Computed values

HSEsol run on Rb2SeF6 [Fm-3m] finished: calculated smallest direct gap = 5.765 eV
DFT (PBEsol) run on CuAl2-type Ta2Ni [I4/mcm] (remark: without LO-TO splitting) finished: highest zone-center phonon frequency = 343 cm-1
r2SCAN+D4 run on ordered HgS0.2Te0.8 [R3m] (remark: doubtful: it includes the strain energy of another functional's geometry) finished: formation energy = -0.17 eV/atom
DFT (PBEsol) run on TlHF2 [R-3m], +1% uniaxial strain along [0001], other dimensions held finished: lowest optical phonon at the zone centre (negative if imaginary) = 71.44 cm⁻¹, mean electronic relative permittivity = 2.452, long-wavelength refractive index (mean over directions) = 1.566, birefringence (extraordinary less ordinary index) = -0.031
vdW-DF2 run on BaRaCaSO6 [F-43m] finished: shear modulus (Hill average) = 63.16 GPa, Young's modulus (Hill average) = 158.1 GPa, elastic constant C11 = 174.1 GPa, elastic constant C12 = 71.99 GPa, elastic constant C44 = 72.80 GPa
hybrid DFT (HSE06) run on Pt2NiAl3 [R3m] finished: calculated band gap = 0.00 eV
DFT (PBEsol) run on CaZn2AlSi [Imm2] finished: formation energy = -0.35 eV/atom
hybrid DFT (HSE06) run on Ca2RuIrGaSi [Pmm2], +4.5% shear strain between [010] and [100] (remark: without LO-TO splitting) finished: highest zone-center phonon frequency = 370 cm-1